First-principles data

* amorphous HfO$_{2}$ surface with an OH density of 6.7 nm⁻², reaction [C2H3O2]* + Hf(OtBu)4 → OtBu* + [C2H3O2]Hf(OtBu)3* (Hf(OtBu)4 = tetrakis(tert-butoxo)hafnium) at a full inhibitor layer of acetic acid (bound by AcOH + OH* → C2H3O2* + H2O; 6.7 per nm²), less one molecule per cell,, in-plane cell area 1.19 nm²: rev-vdW-DF2//r2SCAN+rVV10 (remark: not checked against measurements; one patch of a glass that a learned potential made; other bonds change too) adsorbed-product state energy with respect to the isolated reactants -0.29 eV
* interstitial O in amorphous Ga-Zn oxide (Ga:Zn = 2:1), at a site where it rests at charge 0 as a peroxide ion, with O bonded to Ga at 1.92 Å, Zn at 1.96 Å, and O bonded to Ga at 1.87 Å: HISS (remark: a learned potential made the glass; not checked against measurements, and a related check on crystals missed; a single hole may be bound too weakly; one site in one model; a lower form of another sort isn't counted) effective correlation energy U_eff -0.75 eV
* zinc-blende BAs, Si atom occupying an As lattice site ($\mathrm{Si_{As}}$), N$_{defect}$ = 1e20 cm^-3, charge state -1, free-carrier scattering omitted: PBEsol (partly with r2SCAN force constants) + T-matrix and Boltzmann transport (remark: the same calculation in r2SCAN missed its lab check on dopants that give free carriers) lattice thermal conductivity κ$_{L}$ at 300 K in the mass-only approximation for defect scattering 252 W/m·K, lattice thermal conductivity at 300 K with defect scattering from force-constant changes only 813 W/m·K
* amorphous InGaO_x (In/Ga = 1/5), In atom (bonded to 6 O; 2.50 Å from the defect) at interstitial H (charge -1; as a hydroxyl; nearest metals Ga at 2.5 Å, In at 2.5 Å, Ga at 2.5 Å, Ga at 2.8 Å and In at 2.9 Å): HSE06 on r2SCAN geometries (remark: such values missed their lab check, which had only other elements; a learned potential made the glass; metals trap two of the electrons, and in HSE06 such forms are almost never as stable as charge +1) ¹¹⁵In quadrupole coupling C_Q (eQV_zz/h) -428 MHz
* restructured amorphous SiO$_{2}$ bearing OH groups, of which 1.4 per nm² have been replaced with chlorine, reaction OH(surface) + HCl(g) → Cl(surface) + H2O(g), 1.45 nm² slab cell: rev-vdW-DF2//r2SCAN+rVV10 (remark: not checked against measurements; one patch of a glass that a learned potential made) average reaction energy from zero to this coverage 0.17 eV, average reaction energy from 0.7 per nm² to this coverage 0.17 eV
* gas-phase reaction Mo(NMe2)4 → Mo(NMe2)3 + NMe2: a collision-limit estimate on ωB97M-V//PBE0-D3(BJ) (remark: not checked against measurements) common logarithm of an upper bound on the high-pressure-limit rate constant in s⁻¹ at 200 °C -11.0, common logarithm of an upper bound on the high-pressure-limit rate constant in s⁻¹ at 300 °C -5.5, common logarithm of an upper bound on the high-pressure-limit rate constant in s⁻¹ at 400 °C -1.6
* neutral Zn atom interacting with a neutral Se atom in vacuum, lowest electronic state found, unrestricted calculation: scalar-relativistic CCSD(T) (remark: unlike r2SCAN's) net number of unpaired spins at a separation of 0.5 Å 0.00
* gas-phase dissociative ionization e⁻ + WMe3 → WMe2 + CH3⁺ + 2 e⁻: PBE0-D3(BJ)//ωB97X-D3(BJ) (remark: not checked against measurements) 0 K thermochemical limit for the reaction 12.95 eV